GGA-PBEsol gives IrNiFe2Ag3 in #8 a magnetic moment of 0.9 Bohr magnetons per atom.
r²SCAN gives CdMn2GeO6 in #146 a mass per unit volume of 6.022 g cm⁻³, a mean nearest-neighbour distance of 1.934 Å, an a of 5.068 Å, a c-axis length of 14.54 Å and an average of the 6 shortest interatomic distances from the Cd site of 2.319 Å.
OFR2 gives TiMnPd6 in P4/mmm (at 10 GPa) a computed VBM–CBM gap of 0.0 eV.
PBEsol+SOC predicts that full-Heusler ZrCo2Ga (ε_biax = +1% in the (001) plane) has a near-Fermi-level density of states (DOS, window half-width ≈ 0.2 eV) of 0.499 states/eV per atom, a largest local spin magnetic moment μ_spin of 0.561 μB and a maximum absolute local orbital moment of 0.021 μB.
r²SCAN predicts that inverse perovskite Ti3InN (+2.4% (111) biaxial strain, out-of-plane dimension fixed) has a mean nearest-neighbour distance of 2.299 Å, a shortest Ti–X distance (X in the first shell) of 2.128 Å and a maximum first-shell bond length around titanium of 2.128 Å.
DFT-LDA predicts that AlGaTe2 in #8 (ε_biax = -3% in the (001) plane) has a directionally averaged hole effective mass (harmonic mean) of 0.318 mₑ.
PBEsol+D3(BJ) predicts that CsMg3ZnBiAs2 in Pmm2 (remark: doubtful: it includes the strain energy of another functional's geometry) has an enthalpy of formation of -0.4 eV/atom.
HSE gives Mg3BN3 (magnesium boron nitride) in #123 (+1.5% strain along [001], no Poisson relaxation) a computed VBM–CBM gap of 1.5 eV.
r²SCAN gives InFe5S8 in #12 a near-Fermi-level density of states (DOS, window half-width ≈ 0.4 eV) of 0.506 states/eV per atom, a DOS spin polarization near E_F of -28.45 % and a largest local spin magnetic moment μ_spin of 1.526 μB.
MACE-MPA-0 (machine-learned potential) predicts that Ni2Si3 in #116 has an average volume per atom of 13 A^3/atom.
PET-MAD-S 1.6 (machine-learned potential) predicts that Ba2MgZnAs4 in #119 has a wavenumber of the lowest-lying optical phonon at the Brillouin zone centre (negative if imaginary) of -237.6 cm^-1.
LDA+U gives CoGeO3 (cobalt metagermanate) in #155 (spin-restricted) (remark: doubtful: it includes the strain energy of another functional's geometry) an energy relative to the ferromagnetically initialized state of 1367 meV per Co atom.
HLE17 predicts that Ca4SbBr5 in C2/m (+3% uniaxial strain along [010]) has a computed smallest direct gap of 2.121 eV.
r²SCAN gives IrTl2BiO8 in #65 an average volume per atom of 14 A^3/atom.
r²SCAN gives Ti5VAlC3 in #160 (uniaxially strained by -1% along [0001]) a near-Fermi-level density of states (DOS, window half-width ≈ 0.2 eV) of 0.537 states/eV per atom, a DOS spin polarization near E_F of 48.37 % and a largest local spin magnetic moment μ_spin of 1.335 μB.
r²SCAN gives GdPt3Ge in #99 a speed of sound (shear waves, polycrystal) of 1.947 km s⁻¹ and an elastic Debye temperature θ_D of 244.2 K.